## LaNd3Al4O12 [R32]
r2SCAN meta-GGA results
valence-band separation Ev1 − Ev2: 0.08 eV

## LiNbRuSn [F-43m]
r2SCAN meta-GGA results
valence-band separation Ev1 − Ev2: 0.00 eV

## Ra2BrCl3 [P-4m2]
r2SCAN+rVV10 results
valence-band separation Ev1 − Ev2: 0.00 eV

## C30H46 [P-1]
r2SCAN+rVV10 results
valence-band separation Ev1 − Ev2: 0.38 eV

## Pr6MoO12 [R-3]
r2SCAN meta-GGA results
valence-band separation Ev1 − Ev2: 0.00 eV

## Rb2NaTlF6 [Fm-3m]
r2SCAN meta-GGA results
valence-band separation Ev1 − Ev2: 0.00 eV

## Rb2LiAlBi2 [Ibam]
r2SCAN+rVV10 results
valence-band separation Ev1 − Ev2: 0.01 eV

## Sb2TeBr [R-3m]
r2SCAN+rVV10 results
valence-band separation Ev1 − Ev2: 0.36 eV

## SmTbY2N4 [P2/m]
r2SCAN meta-GGA results
valence-band separation Ev1 − Ev2: 0.00 eV

## CsTm5Te8 [C2/m]
r2SCAN+rVV10 results
valence-band separation Ev1 − Ev2: 0.01 eV

## Li3Y2ScSe6 [C2/m]
r2SCAN meta-GGA results
valence-band separation Ev1 − Ev2: 0.00 eV

## BaTeSe [C2]
r2SCAN+rVV10 results
valence-band separation Ev1 − Ev2: 0.19 eV